Computed values

Task: estimate the HSE06-D3(BJ) result for the band of the bend of HfH bonded to two Cl and two O (mixed with the motion of the slab's own bonds; Si-O stretch of OH bonded to Hf and Si; one mode per cell) at the reacting site after the step O-HfCl3* + H2 → O-HfHCl2* + HCl (earlier: HfCl4 binds at O-H and loses Cl as HCl) on α-cristobalite SiO2(101) with a single-silanol density of 4.9 nm⁻² (simulation cell of 1.6 nm²) (remark: not checked against measurements; the product may have lower forms; less sure, as it couples to atoms that were held).
Answer: IR intensity per cell with the field normal to the surface 100 km/mol